First-principles data

compound & symmetry & case & method & remark & formation energy E$_{f}$ [eV] \\
\hline
TlPd$_{3}$H & Pm$\bar{3}$m, no. 221 & neutral point defect Va$_{\mathrm{H}}$, 40-atom cell, from the pure elements & SCAN & doubtful: it includes the strain energy of another functional's geometry & 0.53 \\
InRuLa & P31m, no. 157 & neutral point defect In$_{\mathrm{Ru}}$ (next to 6 In and 3 La), 27-atom cell, from the pure elements & HSE06 & doubtful: it includes the strain energy of another functional's geometry & -0.35 \\
W$_{3}$NbS$_{6}$Te$_{2}$ & Cm, no. 8 & neutral point defect Va$_{\mathrm{S}}$ (site 3 of 6), 24-atom cell, from the pure elements & MS0 & doubtful: it includes the strain energy of another functional's geometry & 2.61 \\
TiZrGe$_{2}$O$_{8}$ & Cm, no. 8 & neutral point defect Va$_{\mathrm{Ge}}$ (6-fold site), 36-atom cell, from the pure elements & PBEsol & - & 11.24 \\
GaIr$_{2}$Sr$_{2}$Si & P4mm, no. 99 & neutral point defect Ar$_{\mathrm{i}}$, 24-atom cell, from the pure elements & r²SCAN+SOC & - & 2.54 \\
Zn$_{6}$CdMgO$_{8}$ & P3m1, no. 156 & neutral point defect Va$_{\mathrm{Zn}}$ (site 2 of 2), 32-atom cell, from the pure elements & WC & doubtful: it includes the strain energy of another functional's geometry & 6.09 \\
InZnTi$_{4}$N$_{2}$ & P$\bar{6}$m2, no. 187 & neutral point defect Va$_{\mathrm{In}}$, 32-atom cell, from the pure elements & r²SCAN+D3(BJ) & - & 2.46 \\
Ni$_{5}$PdSe$_{8}$ & I$\bar{4}$m2, no. 119 & neutral point defect Va$_{\mathrm{Ni}}$ (4-fold site), 28-atom cell, from the pure elements & r2SCAN & - & 0.63 \\
AuCu3-type Tl$_{3}$Y & Pm$\bar{3}$m, no. 221 & neutral point defect Y$_{\mathrm{Tl}}$, 32-atom cell, Tl-rich & MACE-MPA-0 (machine-learned potential) & - & 0.96 \\
Sb2SSeTe & P1 & neutral tellurium vacancy defect (site 1 of 3), 30 atoms per supercell, pure elements as reference & rVV10 & doubtful: it relaxed to a cell whose proportions differ from the given one's by over 8% & 1.11 \\
CsKPdH2 & I4mm & neutral H vacancy (5-fold site), 25-atom cell, from the pure elements & vdW-DF-C09 & - & 1.68 \\
NiIr$_{9}$V$_{2}$ & P4/mmm, no. 123 & neutral point defect Va$_{\mathrm{Ni}}$, 48-atom cell, from the pure elements & HSE06 & doubtful: it includes the strain energy of another functional's geometry & 1.97 \\
Ga$_{4}$In$_{3}$P$_{4}$As$_{3}$ & R3m, no. 160 & neutral point defect In$_{\mathrm{As}}$ (next to 1 Ga and 3 In), 42-atom cell, from the pure elements & PET-OMat-S (machine-learned potential) & - & 1.96 \\
Ag$_{5}$Au$_{2}$Pd & Pbam, no. 55 & neutral point defect Pd$_{\mathrm{Au}}$, 32-atom cell, from the pure elements & r2SCAN & - & -0.02 \\
BeNaAs & P6$_{3}$/mmc, no. 194 & neutral point defect Va$_{\mathrm{As}}$, 54-atom cell, from the pure elements & PBEsol & - & 4.48 \\
SnNi$_{2}$Sb & P$\bar{6}$m2, no. 187 & neutral point defect Va$_{\mathrm{Sn}}$, 32-atom cell, from the pure elements & mBEEF & doubtful: it includes the strain energy of another functional's geometry & 2.76 \\